First-principles data

cubic GaP (No. 216), C_P at the P core of the Lomer edge dislocation, Burgers vector 1/2⟨110⟩, line along ⟨110⟩, glide plane (001), core structure: 5/7 ring, one defect per 15.4 Å of line / dielectric-dependent r2SCAN hybrid on r2SCAN geometries (remark: the same calculation in r2SCAN missed its lab check in Si; includes the potential of a charged line, which depends on the cell; the crystal between the cell's cores is strongly sheared) / dislocation binding energy of the defect with charge -1, positive if attractive: 1.36 eV
2H-AlN, carbon on the aluminum site (C_Al), N↑ − N↓ equivalent to 1 μB at q = -2 and 0 μB at q = -3, higher-lying local minimum at q = -2 / r2SCAN (remark: one charge is never the lowest (negative U); such values missed their lab check) / Franck–Condon energy E_FC in final charge state -2, from the ground-state geometry of initial charge state -3: 0.92 eV / Huang–Rhys factor for lattice relaxation after the charge-state change -3 → -2, evaluated in charge state -2: 15 / effective harmonic phonon energy of the q = -2 potential energy curve in the -2/-3 configuration coordinate diagram: 55 meV / Franck–Condon energy E_FC in final charge state -3, from the ground-state geometry of initial charge state -2: 1.00 eV / Huang–Rhys factor for lattice relaxation after the charge-state change -2 → -3, evaluated in charge state -3: 15 / effective harmonic phonon energy of the q = -3 potential energy curve in the -2/-3 configuration coordinate diagram: 62 meV
bare monoclinic HfO2(-111), one impact of a neutral 50 eV Xe atom, incident along the normal, on a line that passes 0.80 Å from O 1.2 Å below the top and 1.59 Å from Hf 1.2 Å below the top, slab at 0 K, depths below the host's highest atom, negative above it / r2SCAN molecular dynamics (remark: one trajectory, not a mean) / total kinetic energy of the slab atoms after 1.3 fs: 0.00 eV / total kinetic energy of the slab atoms after 8.9 fs: 0.00 eV / total kinetic energy of the slab atoms after 16.5 fs: 0.00 eV / total kinetic energy of the slab atoms after 24.1 fs: 0.02 eV / total kinetic energy of the slab atoms after 31.8 fs: 0.45 eV / total kinetic energy of the slab atoms after 40.4 fs: 4.37 eV
unterminated a-Al2O3 slab, etch step *OH + *OH → *O + H2O(g) (H2O forming from OH and a neighbouring OH; once the site has reacted with 2 HCl), r(O–H) 0.97 Å, r(O–Al) 1.85, 1.88 and 2.40 Å in the initial state, scission of the 0.97 Å bond, 1.11 nm² cell / RPBE//r2SCAN+rVV10 (remark: not checked against measurements; includes a rearrangement after desorption; one patch of a glass that a learned potential made) / desorption energy of the gas-phase product: 0.86 eV